{"formula": "Ru3Cu2", "sg": "R-3m", "xc": "hybrid DFT (HSE06)", "average volume per atom [Å³/atom]": 13.0}
{"formula": "Li4SiGeS6", "sg": "Cm", "case": "+1.5% biaxial strain in the (001) plane", "xc": "hybrid DFT (HSE06)", "unit-cell edge length a [Å]": 6.835, "b lattice parameter [Å]": 11.62, "c-axis length [Å]": 6.694, "ρ [g/cm^3]": 2.214, "average nearest-neighbor distance [Å]": 2.221, "shortest S–neighbor distance in the first coordination shell [Å]": 2.073}